Calculated properties

crystal	symmetry	system	method	remark	result
Mg2CdZn3O6	R3	neutral Zn vacancy, 24-atom cell, from the pure elements	r2SCAN	doubtful: it includes the strain energy of another functional's geometry	E_form 6.2 eV
titanium niobium boride (TiNbB2)	Amm2	Mo(Nb), 1 in 7	r2SCAN	-	substitution energy 0.1 eV
CsCl-type AuLu	-	-	PBEsol	-	density of states within about 0.2 eV of the Fermi energy 0.482 states/eV per atom; avg. Fermi velocity vF 7.204 10⁵ m/s
2H-S2Sn	P-3m1	2D sheet, 2 layers	PBE+D3(BJ)	-	cleavage energy 0.3 J/m^2
indium gallium nitride (InGa5N6)	Cm	O(N) (site 1 of 6), 1 in 18	PBE	-	cell parameter a 12.16 Å; lattice parameter b 3.273 Å; c-axis lattice parameter 7.843 Å; avg. dopant–NN distance (4 neighbors) 2.100 Å; change in average atomic volume 0.837 %
Li-Pd-Ga compound Li2PdGa	F-43m	(110) surface plane, 6.4 Å film	LDA	-	density of states within about 0.2 eV of the Fermi energy 0.500 states/eV per atom
Al2TaNbN4O2	P1	neutral N vacancy (site 1 of 4), 30-atom cell	r2SCAN	-	total spin magnetic moment of the cell 1 Bohr magnetons; largest local spin magnetic moment μ_spin 0.143 Bohr magnetons
Ca-Au compound Ca3Au	Pnma	(010) surface plane, 14.6 Å film	r2SCAN	-	density of states within about 0.2 eV of the Fermi energy 0.822 states/eV per atom